[r²SCAN+rVV10] ordered AlSb0.5As0.5 in P-4m2, tetragonal, silver substituting for aluminum, atomically ordered alloy (remark: this charge state isn't settled): Ag–As nearest-neighbour bond length for charge 0 = 2.55 Å, Ag dopant offset from the lattice site at q = 0 = 0.13 Å